cubic ZrBaO3 (Pm-3m) was studied in TM (remark: doubtful), where its hole mass (harmonic mean over directions) equals 1.254 m_e.
cesium tin antimonide (CsSnSb) (P63mc) was studied in r²SCAN, where its hole mass (harmonic mean over directions) equals 0.257 m_e, its shear modulus (Hill average) equals 13.27 GPa, its Young's modulus (Hill average) equals 33.30 GPa, its elastic constant C11 equals 39.78 GPa and its elastic constant C12 equals 15.89 GPa.
Within r2SCAN+D3(BJ), magnesium cadmium bromide (Mg2CdBr6) (C2/m) (remark: doubtful) is found to have a hole mass (harmonic mean over directions) of 2.544 m_e.
Within PBEsol, HfZnCuLiS4 (P222) (under uniaxial strain of +2% in the [010] direction, other dimensions fixed) is found to have a hole mass (harmonic mean over directions) of 1.311 m_e, an energy relative to the unstrained cell of 1.670 meV/atom and a uniaxial stress, positive in tension of 1.449 GPa.
Within LDA, C3H3BrN2S3 (P21/m) is found to have a hole mass (harmonic mean over directions) of 2.446 m_e.
silver zinc chloride (Ag2ZnCl4) (Aem2) was studied in GFN1-xTB (tight binding) (remark: doubtful), where its hole mass (harmonic mean over directions) equals 5.443 m_e.
sodium aluminum fluoride (Na3AlF6) (I4/mmm) was studied in LDA (remark: doubtful), where its hole mass (harmonic mean over directions) equals 4.787 m_e.
pyrite-type GeN2 (Pa-3) (uniaxial [111] strain of -1%) was studied in r²SCAN (remark: doubtful), where its hole mass (harmonic mean over directions) equals 0.491 m_e.